Compound	Case	Method	Remark	Stable charge with the Fermi level at the VBM of Si0.5Ge0.5 [e]	Stable charge with the Fermi level at the CBM of Si0.5Ge0.5 [e]
interfacial Ge dangling bond (Si₂Ge back-bonds) at SiO2 on unstrained Si0.5Ge0.5(001)	at a depth of 0.6 Å in the Si0.5Ge0.5 from interface 2	r²SCAN	one site in one model; shallow levels aren't counted	0.00	-1